Simulation summary

A (11-20)-oriented surface of InBP₂ in R3m, rhombohedral (7.3 Å film) was studied in r²SCAN, where its VBM depth below vacuum equals 5.2 eV.